Sc$_{2}$In$_{3}$ (P4/m, tetragonal)
functional: r²SCAN
N(E$_{F}$): 0.66 per eV per atom

Nb$_{5}$Rh$_{4}$Au (P4/mmm, tetragonal)
functional: r²SCAN
N(E$_{F}$): 0.82 per eV per atom